Computed values

fcc samarium
functional: r²SCAN
shear modulus: 18.8 GPa
Young's modulus: 48.0 GPa
Poisson ratio: 0.28
density: 7.39 g/cm³
hydrostatic bulk modulus: 36.1 GPa
universal anisotropy index: 1.4
measured: Sm (hexagonal): density = 7.52 g/cm³; Sm (rhombohedral, R-3m): Young's modulus = 49.7 GPa (300 K), Poisson's ratio = 0.282; Sm (α, R-3m): shear modulus = 19.5 GPa (298 K), bulk modulus = 37.8 GPa (298 K)